r2SCAN run on half-Heusler TbNiSb, at 300 K finished: lattice thermal conductivity = 8.6 W m⁻¹ K⁻¹, lattice thermal conductivity κ_pure of isotopically pure material = 8.8 W m⁻¹ K⁻¹, phonon thermal conductivity κ_ph in grains of size 100 nm = 6.1 W m⁻¹ K⁻¹, lattice thermal diffusivity (D_lat) = 4.5 mm²/s, volumetric heat capacity at constant volume = 1.88 MJ/(m³ K), heat-capacity-weighted mean anharmonic linewidth relative to frequency (%) = 1.1
r2SCAN+rVV10 run on CuGa3As2Te2 (P-4m2), at 600 K finished: lattice thermal conductivity (κ_l) along [100] = 6.8 W m⁻¹ K⁻¹, lattice thermal conductivity κ_l in the b direction = 6.8 W m⁻¹ K⁻¹, c-axis phonon thermal conductivity k_ph = 4.4 W m⁻¹ K⁻¹
r2SCAN run on scheelite LaNbO₄, at 600 K finished: lattice thermal conductivity (κ_l) along [100] = 2.0 W m⁻¹ K⁻¹, lattice thermal conductivity κ_l in the b direction = 2.0 W m⁻¹ K⁻¹, c-axis phonon thermal conductivity k_ph = 1.7 W m⁻¹ K⁻¹
r2SCAN run on Gd₃AuO₆ (P1̄, No. 2), at 300 K finished: lattice thermal conductivity = 6.3 W m⁻¹ K⁻¹, lattice thermal conductivity κ_pure of isotopically pure material = 6.3 W m⁻¹ K⁻¹, phonon thermal conductivity κ_ph in grains of size 100 nm = 3.4 W m⁻¹ K⁻¹, lattice thermal diffusivity (D_lat) = 2.6 mm²/s, volumetric heat capacity at constant volume = 2.40 MJ/(m³ K), heat-capacity-weighted mean anharmonic linewidth relative to frequency (%) = 3.5
r2SCAN+rVV10 run on ordered Ba₀.₅Ca₀.₅Te (R3̄m, No. 166), at 600 K finished: lattice thermal conductivity (κ_l) along [100] = 2.0 W m⁻¹ K⁻¹, lattice thermal conductivity κ_l in the b direction = 2.0 W m⁻¹ K⁻¹, c-axis phonon thermal conductivity k_ph = 2.4 W m⁻¹ K⁻¹
r2SCAN+rVV10 run on Ba₂SrS₃ (P3̄m1, No. 164), at 600 K finished: lattice thermal conductivity (κ_l) along [100] = 2.4 W m⁻¹ K⁻¹, lattice thermal conductivity κ_l in the b direction = 2.4 W m⁻¹ K⁻¹, c-axis phonon thermal conductivity k_ph = 2.5 W m⁻¹ K⁻¹
r2SCAN run on CuAlTeS (Cc, No. 9), at 600 K finished: lattice thermal conductivity (κ_l) along [100] = 3.0 W m⁻¹ K⁻¹, lattice thermal conductivity κ_l in the b direction = 2.8 W m⁻¹ K⁻¹, c-axis phonon thermal conductivity k_ph = 3.5 W m⁻¹ K⁻¹
r2SCAN run on Y₂CuP₂O (C2/m, No. 12), at 600 K finished: lattice thermal conductivity = 1.6 W m⁻¹ K⁻¹, lattice thermal conductivity κ_pure of isotopically pure material = 1.6 W m⁻¹ K⁻¹, phonon thermal conductivity κ_ph in grains of size 100 nm = 1.3 W m⁻¹ K⁻¹, lattice thermal diffusivity (D_lat) = 0.70 mm²/s, volumetric heat capacity at constant volume = 2.30 MJ/(m³ K), heat-capacity-weighted mean anharmonic linewidth relative to frequency (%) = 5.3
r2SCAN run on SrCaGe (Pnma, No. 62), at 300 K finished: lattice thermal conductivity (κ_l) along [100] = 1.7 W m⁻¹ K⁻¹, lattice thermal conductivity κ_l in the b direction = 1.9 W m⁻¹ K⁻¹, c-axis phonon thermal conductivity k_ph = 1.9 W m⁻¹ K⁻¹
r2SCAN run on T2-MgAl₂C₂, at 300 K finished: lattice thermal conductivity (κ_l) along [100] = 22 W m⁻¹ K⁻¹, lattice thermal conductivity κ_l in the b direction = 22 W m⁻¹ K⁻¹, c-axis phonon thermal conductivity k_ph = 14 W m⁻¹ K⁻¹
r2SCAN run on MgGa₂TeO₆ (C2/c, No. 15), at 300 K finished: lattice thermal conductivity = 7.4 W m⁻¹ K⁻¹, lattice thermal conductivity κ_pure of isotopically pure material = 7.5 W m⁻¹ K⁻¹, phonon thermal conductivity κ_ph in grains of size 100 nm = 4.7 W m⁻¹ K⁻¹, lattice thermal diffusivity (D_lat) = 2.8 mm²/s, volumetric heat capacity at constant volume = 2.61 MJ/(m³ K), heat-capacity-weighted mean anharmonic linewidth relative to frequency (%) = 1.7
r2SCAN run on HfTiO4 (P1), at 600 K finished: lattice thermal conductivity (κ_l) along [100] = 2.6 W m⁻¹ K⁻¹, lattice thermal conductivity κ_l in the b direction = 1.8 W m⁻¹ K⁻¹, c-axis phonon thermal conductivity k_ph = 2.6 W m⁻¹ K⁻¹
r2SCAN+U run on NiAu₂GaO₆ (C2/c, No. 15), at 600 K finished: lattice thermal conductivity (κ_l) along [100] = 6.4 W m⁻¹ K⁻¹, lattice thermal conductivity κ_l in the b direction = 6.9 W m⁻¹ K⁻¹, c-axis phonon thermal conductivity k_ph = 3.5 W m⁻¹ K⁻¹
r2SCAN+U run on BaSr₂CrO₅ (I4/mcm, No. 140), at 300 K finished: lattice thermal conductivity = 1.7 W m⁻¹ K⁻¹, lattice thermal conductivity κ_pure of isotopically pure material = 1.7 W m⁻¹ K⁻¹, phonon thermal conductivity κ_ph in grains of size 100 nm = 1.6 W m⁻¹ K⁻¹, lattice thermal diffusivity (D_lat) = 0.78 mm²/s, volumetric heat capacity at constant volume = 2.25 MJ/(m³ K), heat-capacity-weighted mean anharmonic linewidth relative to frequency (%) = 4.5
r2SCAN run on Sr₄Ta₂O₉ (P3̄c1, No. 165), at 300 K finished: lattice thermal conductivity (κ_l) along [100] = 1.7 W m⁻¹ K⁻¹, lattice thermal conductivity κ_l in the b direction = 1.7 W m⁻¹ K⁻¹, c-axis phonon thermal conductivity k_ph = 2.1 W m⁻¹ K⁻¹
r2SCAN+rVV10 run on CsTmZnTe₃ (Cmcm, No. 63), at 300 K finished: lattice thermal conductivity (κ_l) along [100] = 2.0 W m⁻¹ K⁻¹, lattice thermal conductivity κ_l in the b direction = 0.49 W m⁻¹ K⁻¹, c-axis phonon thermal conductivity k_ph = 1.2 W m⁻¹ K⁻¹